Calculated properties

* the reaction CHCH2CCCH* → CH2CCCH* + CH* on Rh(211): harmonic transition-state theory on rev-vdW-DF2 (remark: this method missed its lab check on barriers) log₁₀ of the forward rate constant kf (s⁻¹) at 200 °C 6.1, log₁₀ of the forward rate constant kf (s⁻¹) at 300 °C 7.4, log₁₀ of the forward rate constant kf (s⁻¹) at 400 °C 8.3, log10 of the site-normalized backward rate constant in s⁻¹ at unit coverages, 300 °C 1.2
* one Ta atom on suspended single-layer 1H-MoSe₂ with one O substituting for Se on the upper side: rev-vdW-DF2 on r2SCAN+rVV10 geometries (remark: the same calculation in r2SCAN+rVV10 missed its lab check; the atom pulls one of the sheet's from its place) energy at the top of the pass-through barrier, relative to the atom far from the sheet -3.59 eV, relative energy of the pass-through transition state (zero: adatom on pristine sheet) -1.26 eV
* aqueous cleavage of the Sn-O bond of Sn(CH3)(OH)2-OSn(OH)2CH3 (a cluster model of a tin-oxo resist) by Cl⁻, 3 additional explicit water molecules, 1 M etchant, pathway in which the metal first binds the incoming group: LC-ωPBE-D3(BJ)/SMD//B3LYP-D4 (remark: this method missed its lab check; the change with temperature is unreliable; the metal has fewer neighbors than in many solids, so may react far more easily than its film; the metal may hold too few waters; ωB97M-V's barriers on metals are below measured ones; forms with a further bridge, which can be much lower, were left out) lg(k/s⁻¹) per bond from Eyring theory at 80 °C and c(etchant) = 1 mol/L 8.3
* isolated Cu atom on Mo(110) with a (2×1) O superstructure (1/2 ML, triply coordinated hollow sites): rev-vdW-DF2 (remark: the same calculation in r2SCAN+rVV10 missed its lab check on barriers) ΔE_hop, easy direction 0.304 eV, adatom migration barrier for hopping in the second most favourable direction 1.292 eV
* amorphous Si3N4 with 4.3 NH2 and 4.3 NH per nm², reaction N-H* + Hf(NO3)4 → N-Hf(NO3)3* + HNO3 at a full inhibitor layer of acetic acid (bound by AcOH + NH2* → C2H3O2* + NH3; 4.3 per nm²), 1.16 nm² cell: ωB97M-V//r2SCAN+rVV10 (remark: not checked against measurements; its edge-sharing tetrahedra may be unusually reactive; one patch of a glass that a learned potential made; the slab has a lower form) ΔE, separated reactants → adsorbed products 0.22 eV, overall reaction energy, separated reactants to separated products 0.47 eV
* a regular Ga-O bond near the interface of amorphous Al2O3 on amorphous In3GaZn2O8, 0.4 Å into the amorphous Al2O3 from interface 1, total charge 0, reaction: Ga-O + H2O → Ga-OH + H-O: r2SCAN+rVV10 + transition-state theory with a kT/h prefactor (remark: one path at one site in one model; may include a change elsewhere in the stack; not checked against measurements) log10 of the zero-point-energy-corrected forward reaction frequency in Hz (s⁻¹) at 125 °C 2.5, log10 of the zero-point-energy-corrected forward reaction frequency in Hz (s⁻¹) at 400 °C 7.0
* Al,Ti-codoped polar orthorhombic (Pca2_1) Hf₀.₅Zr₀.₅O₂ with Al on 12.5% and Ti on 6.25% of the cation sites and compensating vacancies on 3.12% of the O sites, fully relaxed, single Hf₁₃Zr₁₃Al₄Ti₂O₆₂ SQS: r2SCAN+rVV10 (remark: a more distorted form of the stress-free polar phase is lower) volume per cation 32.98 Å^3, average anion off-centring along the polar direction, relative to the fluorite sites 0.158 Å
* In-Ga-Zn oxide (amorphous, 1:3:6 metal atomic ratio), O atom (bonded to 2 Ga and 1 Zn at 1.81 to 2.03 Å), pristine structure from quench run 4: HSE06 on r2SCAN geometries (remark: such values missed their lab check; a learned potential made the glass) ¹⁷O NMR quadrupolar coupling parameter C_Q 5.91 MHz
* bimolecular surface step from Al(CH₃CH(CH₂)CH₃)2* + TaBr₅* to Al(CH₃CH(CH₂)CH₃)2Br* + TaBr₄* on Al₃Ta(110) terminated by Al atoms: RPBE//rev-vdW-DF2 (remark: a lower minimum lies just before the saddle) Ea relative to separately adsorbed reactants 0.19 eV
* gaseous FeI3, name: iron triiodide: r2SCAN-D4//ωB97X-D3(BJ) (remark: not checked against measurements) vertical ionization potential 8.89 eV, first adiabatic ionization energy (cation relaxes to a rearranged structure) 9.55 eV, AEA 3.61 eV
* isolated Mn⁰–Mn⁰ atom pair, ΔE = E_pair − ΣE_atom, lowest electronic state identified: scalar-relativistic MP2 (remark: not checked against measurements) interaction energy ΔE_int at 0.6 Å 536.3 eV, interaction energy ΔE_int at 0.7 Å 283.8 eV, interaction energy ΔE_int at 0.8 Å 157.8 eV, interaction energy ΔE_int at 0.9 Å 88.57 eV, interaction energy ΔE_int at 2.2 Å 1.659 eV
* the gas-phase reaction RhCp(CO)(N2) → RhCp(CO) + N2: a collision-limit estimate on ωB97M-V//PBE0-D3(BJ) (remark: not checked against measurements; a ground state's spin is unsure) maximum possible log10 k∞ at 200 °C, k∞ in s⁻¹ 7.4, maximum possible log10 k∞ at 300 °C, k∞ in s⁻¹ 9.2, maximum possible log10 k∞ at 400 °C, k∞ in s⁻¹ 10.4
* Si_Hf–V_O complex at the 180° (010) domain wall in orthorhombic Pca2_1 Hf₀.₅Zr₀.₅O₂, charge state 0, 3-fold O site, defect positions (0, 0, 0) and (0.25, -0.25, 0.25) in the cell of the nonpolar parent phase, alternating cation layers along c, tetragonal pattern and polar-layer registry preserved, 1 defect/53 Å² of wall, O atoms stay in their cation tetrahedra as the wall advances: r2SCAN on r2SCAN+rVV10 geometries (remark: not checked against measurements) energy barrier for moving the defect-free domain wall over the same wall area 0.158 eV
* reaction NiCp(NO)* + H* → Ni(NO)* + CpH* on Al/Ni-terminated NiAl(110): optB88-vdW//rev-vdW-DF2 (remark: this method puts whole depositions too far uphill) energy change of the surface reaction, each species adsorbed on its own 1.58 eV
* amorphous InGaZnO4, Zn atom (with a share of the trapped electrons; neighbours O at 1.96 and 2.00 Å; nearest metal Ga at 2.49 Å; 1.65 Å from the defect) at an O vacancy (charge 0; the missing O was bonded to 2 Ga and 2 Zn; nearest metals Ga at 1.4 Å, Zn at 1.6 Å, Zn at 2.3 Å, Ga at 2.4 Å and Zn at 3.5 Å): LAK on r2SCAN geometries (remark: such values missed their lab check; a learned potential made the glass) C_Q (e²qQ/h) of ⁶⁷Zn 38.6 MHz, ηQ 0.69
* formation of the Ru(PF₃)₃⁺/PF₃⁻ ion pair in electron collisions with free Ru(PF₃)₄ molecules: ωB97M-V//ωB97X-D3(BJ) (remark: not checked against measurements) thermochemical threshold at 0 K 9.41 eV
* In-Ga-Zn oxide (amorphous, 5:1:6 metal atomic ratio), O atom (neighbours Zn at 2.11 Å (which has 4 O), In at 2.14 Å (5 O), In at 2.15 Å (4 O), In at 2.17 Å (6 O); 2.61 Å from the defect) at an O vacancy (charge +1; the missing O was bonded to 1 In and 3 Zn; nearest metals Zn at 1.8 Å, In at 2.0 Å, Zn at 2.5 Å, Zn at 2.8 Å and Zn at 3.7 Å): DFT (r2SCAN) (remark: a learned potential made the glass; it may ionize in a larger cell; this form is never the stable one in HSE06) s-channel spin population in the atom's projector augmented-wave sphere 0.008 electrons, spin-up minus spin-down p occupancy of the atom's PAW sphere 0.064 electrons
* gaseous Ru(C6H6), name: (benzene)ruthenium: ωB97X-D3(BJ) E_ZPE 2.795 eV
* wurtzite-structure GaN with 33.3% of its cation sites occupied by Y, (0001) film, 0% biaxial strain, one Ga₃₂Y₁₆N₄₈ SQS, single-domain: DFT (LDA) (remark: the same calculation in r2SCAN+rVV10 missed its lab check) effective thin-film piezoelectric coefficient d33,f (substrate-clamped, along the surface normal) 9.28 pm/V
* Si₂ surface species on a NbSi₂(101̄2) slab with silicon termination: rev-vdW-DF2 shortest silicon-silicon bond from adsorbate to surface 2.33 Å, minimum adsorbate–surface Si–Nb distance 2.53 Å, adsorbate Si–Si bond length 2.32 Å
* wurtzite Al₀.₇₅Sc₀.₂₅N with 4.17% Be on the cation sublattice and 4.17% O on the anion sublattice, zero external stress, single Al₃₄Sc₁₂Be₂N₄₆O₂ SQS cell, lowest-lying free (unconstrained) switching path found, 48-f.u. cell: DFT-PBEsol (remark: not checked against measurements) barrier height for polarization switching 61.9 meV per formula unit
* Ge(100)-(2×1), with one SH and one H on each dimer, and every SH on the same side of the row, reaction S-H* + MoO2Cl2 → S-MoO2Cl* + HCl (first ligand exchange), 1.28 nm² cell: transition-state theory on HSE06-D3(BJ)//r2SCAN+rVV10 with a ωB97M-V cluster correction (remark: r2SCAN+rVV10 missed its lab check on barriers) log10 of the rate coefficient in s⁻¹ for crossing the barrier out of the adsorbed state at 300 °C 5.6, log10 of the rate coefficient in s⁻¹ for crossing the barrier out of the adsorbed state at 400 °C 6.6
* hydroxylated α-cristobalite SiO₂(101) (single silanols, 4.9 OH/nm²), band of the bend of OH bonded to Si (mixed with the motion of the slab's own bonds; Si-O stretch of OH bonded to Si; the higher in wavenumber of 2 such; 5 modes per cell) at the reacting site before the step O-H* + MoOCl4 → O-MoOCl3* + HCl, slab model with a cell area of 1.6 nm²: DFT-PBEsol (remark: not checked against measurements) IIR per cell (E ⊥ surface) 120 km/mol
* the reaction CH2CCC* + O* → CHCCC* + OH* on Ru(0001): optB88-vdW//rev-vdW-DF2 (remark: not checked against measurements) energy change of the surface reaction, each species adsorbed on its own 0.67 eV